{"formula": "tantalum trialuminide (110)", "sg": "I4/mmm", "case": "outer planes as cut: Al2/AlTa/Al2/AlTa at depths of 0.0/1.4/2.7/4.1 Å, axes: 3.8 × 3.8 × 8.6 Å", "expt.": "Al3Ta (phase not stated): work function = 3 eV (1500 K, approximate)", "xc": "optB88-vdW//rev-vdW-DF2", "remark": "not checked against measurements", "work function φ [eV]": 4.02}
{"formula": "La_Pt defect in a free-standing 1T-PtSe₂ monolayer", "xc": "rev-vdW-DF2", "remark": "such values missed their lab check", "E(0/1+) - E_VBM [eV]": 0.03, "donor ionization energy (0/1+) [eV]": 1.28, "ε(+1/0) − E_vac [eV]": -5.84, "acceptor ionization energy (1-/0) [eV]": 0.84, "E_CBM - E(1-/0) [eV]": 0.47, "ε(0/-1) − E_vac [eV]": -5.02}
{"formula": "amorphous Al₂O₃ with 7.2 OH/nm²", "case": "reaction O-[C4H12NSi]* + MoCp2H2 → O-MoH(C5H5)2* + [C4H12NSi]H (MoCp2H2 = bis(cyclopentadienyl)dihydridomolybdenum) at a full inhibitor layer of bis(dimethylamino)dimethylsilane (bound by SiMe2(NMe2)2 + H* → SiC4H12N* + C2H7N; 1.8 per nm²), less one molecule per cell,, surface cell area 1.11 nm², p = 10 Pa", "xc": "transition-state theory on ωB97M-V//r2SCAN+rVV10", "remark": "not checked against measurements; from a constrained structure, not a true saddle; one patch of a glass that a learned potential made; the slab has a lower form; with estimated vibrations", "lg(k/s⁻¹) for the reaction starting from the adsorbed state, 250 °C": -21.0}
{"formula": "pseudomorphic Ni film on Ag(110)", "xc": "rev-vdW-DF2", "remark": "the same calculation in r2SCAN+rVV10 missed its lab check on wetting; the program warned about an electronic state", "adsorption energy per atom of the first monolayer, free-atom reference (positive = exothermic) [eV]": 3.72}
{"formula": "monoclinic HfO2", "sg": "P21/c", "case": "Sn on Hf's site next to a vacancy of O, charge +2, on the O site with 3 Hf at 2.04 to 2.14 Å, atom: Sn with 6 O at 2.02 to 2.15 Å, part of the defect", "xc": "r2SCAN meta-GGA", "net Bader charge on Sn in the ground state [e]": 2.50}
{"formula": "loss of one I atom from adsorbed SiBrI₃ to the surface, forming SiBrI₂* and I*, on Si-terminated Mo₃Si(110)", "xc": "optB88-vdW//rev-vdW-DF2", "remark": "not checked against measurements", "ΔE_rxn (species adsorbed separately) [eV]": -0.56}
{"formula": "gaseous Fe(CO)5⁺", "case": "cation of: pentacarbonyliron", "xc": "ωB97M-V//ωB97X-D3(BJ)", "ground state multiplicity M": 2}
{"formula": "aqueous ligand exchange [Fe(H₂O)₆]³⁺ + C₄H₅NO₄²⁻ → [Fe(C₄H₅NO₄)(H₂O)₃]⁺ + 3 H₂O", "case": "ligand, in any protonation state: L-aspartate", "xc": "LC-ωPBE-D3(BJ)/SMD//B3LYP-D4 with no outer waters", "remark": "the same calculation in ωB97M-V/SMD missed its lab check; the method's mean absolute error on like measurements is 8.8 log units", "log10 of the association constant at 25 °C": 37.6}